ZnAl$_{3}$SnN$_{5}$ (space group I$\bar{4}$), (310) face by DFT-r2SCAN (remark: may be polar) -> specific surface energy 2.2 J/m^2
BaZn(PO$_{4}$)F (space group P1) by DFT-r2SCAN -> magnetization M 0.0 μB per atom
LaNi3Ge3 (space group P4/nmm), (001) surface, no spin by DFT-r2SCAN -> WF 4.8 eV
Bi$_{2}$MoO$_{5}$Cl$_{2}$ (space group P2/c), (100) face by r2SCAN+rVV10 -> semilocal ionization energy 8.36 eV, χ (semilocal DFT) 5.92 eV
GaTaF$_{6}$ (space group P4$_{2}$/mcm) by DFT-HSE06 -> calculated minimum direct band gap 4.92 eV, calculated fundamental gap including spin–orbit effects 4.87 eV
LiZn$_{2}$GaO$_{4}$ (space group Pmn2$_{1}$) by DFT-r2SCAN -> volume per atom 11 A^3/atom
Tc2NiRu (space group Cmcm), (010) surface, no spin by DFT-r2SCAN -> WF 4.9 eV
Ca$_{5}$Mg$_{4}$N$_{6}$ (space group C2/m), (001) face by DFT-r2SCAN -> specific surface energy 0.6 J/m^2
W2Te3Se (space group Pmn21) by r2SCAN+rVV10 -> magnetization M 0.0 μB per atom
CuMg2W4SbO16 (space group P2/c) by HSEsol -> magnetization M 0.0 μB per atom
double perovskite Sr$_{2}$YNbO$_{6}$, (11$\bar{2}$) face by DFT-r2SCAN -> specific surface energy 1.2 J/m^2
Pr$_{32}$RuBi$_{15}$Sb$_{15}$Te (space group Pm$\bar{3}$m) by r2SCAN+rVV10 -> theoretical density 7.48 g/cm^3, decomposition energy (negative if stable) 35 meV atom⁻¹, Fermi-level density of states 0.10 per eV per atom
TiRuTe (space group F$\bar{4}$3m) by DFT-PBEsol -> theoretical density 8.24 g/cm^3, decomposition energy (negative if stable) 52 meV atom⁻¹
Mg2CuZn3 (space group P63/mmc), (11-23) surface by DFT-r2SCAN -> specific surface energy 1.2 J/m^2
CsTcO$_{4}$ (space group Pnma) by r2SCAN+rVV10 -> enthalpy of formation -1.9 eV/atom
NiPd$_{2}$ (space group I4/mmm) by DFT-r2SCAN -> volume per atom 14 A^3/atom
Ba$_{3}$HgTe$_{3}$ (space group P4/nmm) by DFT-HSE06 -> calculated energy band gap 1.6 eV
PoO$_{2}$ (space group Fm$\bar{3}$m) by HSE06 with spin-orbit coupling where it matters, averaged at 300 K, over all directions -> average hole effective mass (HSE06) 1.07 m₀
Li$_{7}$Ba$_{6}$Cu$_{3}$MgGe$_{4}$Si$_{2}$S$_{24}$ (space group P2), point defect P$_{S}$ by the study of a defect (r2SCAN, along one configuration coordinate) -> Huang–Rhys parameter S of the defect center 10.0
AlSiCN (space group P3m1), (11$\bar{2}$0) face by DFT-r2SCAN -> specific surface energy 2.7 J/m^2
Zr5Cd2PbB8 (space group P3m1) by DFT-r2SCAN -> volume per atom 14 A^3/atom
CsCuZrSe2S (space group Cmcm) by DFT-r2SCAN -> theoretical density 5.12 g/cm^3, crystal binding energy relative to isolated atoms 4.44 eV/atom
Fe2WAl (space group Fm-3m) by DFT-PBEsol -> enthalpy of formation -0.2 eV/atom
Ti$_{2}$Ru$_{2}$Rh$_{2}$Ga$_{3}$ (space group I4/mmm) by DFT-r2SCAN -> calculated energy band gap 0.0 eV